| compound | space group | case | theory | remark | result |
|---|---|---|---|---|---|
| tetragonal Sr2Pd4ZnGe3 (strontium palladium zinc germanide) | P-4m2, #115 | fixed Sr2Pd4ZnSi3 cell | PBEsol | - | calculated band gap 0.00 eV |
| tetragonal Ni2Ge (nickel germanide) | P4/nmm, #129 | - | r2SCAN | - | density of states within about 0.2 eV of the Fermi level 0.256 states/eV per atom; energy relative to the Pnma structure 24.17 meV/atom |
| chalcopyrite AgAlSe2 | - | uniaxially strained by +1% along [001], zero transverse strain | WC | - | energy relative to the unstrained cell 0.529 meV/atom; uniaxial stress, positive in tension 0.719 GPa |
| trigonal Cs2NaMnH6 (cesium sodium manganese hydride) | P-3m1, #164 | +3% isotropic strain within the (0001) plane | PBEsol | - | lattice constant a 6.360 Å; lattice constant c 5.609 Å; density 2.956 g/cm³; mean distance to the nearest neighbour 2.009 Å; shortest distance from Cs to its first shell of neighbours 3.046 Å; longest distance from Cs to its first shell of neighbours 3.215 Å |
| SnPt2SSe5 | P3m1 | -1.2% biaxial strain in the (0001) plane | r2SCAN+D3(BJ) | - | energy relative to the unstrained cell 3.385 meV/atom; mean in-plane stress, positive in tension -2.049 GPa |
| rhombohedral NaRhF6 (sodium rhodium fluoride) | R-3, #148 | +1% isotropic strain within the (0001) plane | WC | - | density of states within about 0.2 eV of the Fermi level 0.857 states/eV per atom; spin polarisation near the Fermi level -99.98 %; largest spin moment on one atom 1.114 μB |
| monoclinic C7H5P | Pc, #7 | - | HISS | - | calculated smallest direct gap 4.371 eV |
| ScIn3S6 | R-3 | +1% biaxial strain in the (10-10) plane | PBEsol | doubtful | hole mass (harmonic mean over directions) 0.833 m_e |
| orthorhombic MgIrRuFeC | Pmmm, #47 | - | r2SCAN | not the ground state | bulk modulus 209 GPa |
| cubic LiNbRuGe (lithium niobium ruthenium germanide) | F-43m, #216 | fixed LiNbRuSi cell | PBEsol | - | bulk modulus 212 GPa |
| InAl3Sb3As | P3m1 | -1% biaxial strain in the (11-20) plane | PBEsol | - | volume 28.5 Å³/atom |
| tetragonal SrTe3 (strontium telluride) | P-421m, #113 | - | HSE06 | - | elastic constant C33 59.62 GPa; elastic constant C44 16.57 GPa; Poisson's ratio (Hill average) 0.246; longitudinal speed of sound in a polycrystal 3.048 km/s; transverse speed of sound in a polycrystal 1.769 km/s; elastic Debye temperature 181.9 K |
| tetragonal Cr-Ni-Au compound Cr2NiAu | P4/mmm, #123 | +1.2% uniaxial strain parallel to [110] | rev-vdW-DF2 | - | net magnetic moment 0.00 μB/atom |
| triclinic Sr2Te3 (strontium telluride) | P-1, #2 | fixed Sr2Se3 cell | HSE06 | - | mean electron effective mass 0.14 m_e |
| V3NbHf2N6 | P3m1 | on the lattice of Cr3NbHf2N6 | TM | - | density of states within about 0.4 eV of the Fermi level 0.591 states/eV per atom |
| tetragonal Nd2CuO4 (neodymium copper oxide) | I4/mmm, #139 | - | PBEsol | - | net magnetic moment 0.80 μB/atom |
| monoclinic Ba2AcLaO4I2 | Pm, #6 | Amm2 ordering, 71% unlike pairs | r2SCAN | - | energy relative to the Amm2 order with 53% unlike pairs -9.767 meV/atom |
| trigonal Rb2Li4UO6 (rubidium lithium uranium oxide) | P-3m1, #164 | - | PBEsol | - | volume 13.8 Å³/atom |
| FeCoAl4O8 | F-43m | on the lattice of CdCoAl4O8 | HSE06 | - | net magnetic moment 0.50 μB/atom |
| tetragonal MgIn2SnN4 (magnesium indium tin nitride) | I-42m, #121 | fixed MgIn2GeN4 cell | PBEsol | - | shear modulus (Hill average) 47.97 GPa; Young's modulus (Hill average) 132.5 GPa; elastic constant C11 227.0 GPa; elastic constant C12 165.4 GPa; elastic constant C13 173.2 GPa |
| PtCo4Ni | P3m1 | - | PBEsol | - | formation energy 0.05 eV/atom |
| VPtAl | P63/mmc | - | vdW-DF-cx | - | volume 14.3 Å³/atom |
| orthorhombic CdMg4S3Te2 | Imm2, #44 | - | HSE06 | - | calculated band gap 2.34 eV |
| orthorhombic Sr3LaRuZnO8 | Amm2, #38 | +1.6% isotropic strain within the (100) plane | PBEsol | - | largest spin moment on one atom 1.405 μB; energy relative to the unstrained cell 4.161 meV/atom; mean in-plane stress, positive in tension 3.159 GPa |